First-principles data

Task: estimate the PBE result for Se substituting for Cl (SeCl) in α-Cl2Mg (space group R-3m, rhombohedral) (12.5% Se doping, +2% biaxial strain in the (0001) plane).
Answer: net spin moment of the cell 1 μB and largest spin moment on one atom 0.479 μB